Simulation summary

monoclinic Ti₃Ag₂Ge₃ (No. 12) / r2SCAN meta-GGA / formation enthalpy -0.43 eV/atom